First-principles data

compound; symmetry; case; method; remark; relative energy vs. P21/m ordering [meV per atom]
Mo2SSe3; Pmm2, orthorhombic; -; r2SCAN+D3(BJ); -; 0.650
BiSbSe3; Pm, monoclinic; -; DFT-PBEsol; -; -1.044
ZrSeTe; Cm; -; PET-OMat-S (machine-learned potential); doubtful: it includes the strain energy of another functional's geometry; 0.209
SbAsTe3; Pm, monoclinic; Pm ordered phase, 67% dissimilar pairs; DFT (LDA); doubtful: it includes the strain energy of another functional's geometry; 7.768
TeAsI; Pm; Pm order with 67% unlike pairs; revPBE0; doubtful: it includes the strain energy of another functional's geometry; 171.5
SbSeCl; Cm, monoclinic; -; HISS+SOC; doubtful: it includes the strain energy of another functional's geometry; 0.908
AgNCO; Pm, monoclinic; Pm ordered phase, 0% dissimilar pairs; HSE06+D3(BJ); doubtful: it includes the strain energy of another functional's geometry; 258.7
SnPTe3; Pm; Pm order with 50% unlike pairs; WC; doubtful: it includes the strain energy of another functional's geometry; 19.21
ScBiS3; P-1, triclinic; P-1 ordered phase, 58% dissimilar pairs; hybrid DFT (HSE06); doubtful: it includes the strain energy of another functional's geometry; 29.58